DFT results

* Ta3NbC4 (Cmmm): r2SCAN average volume per atom 11.2 Å^3/atom
* Ca2Zr3C2O3 (R-3m), (10-17) surface: r2SCAN surface energy σ 1.50 J/m²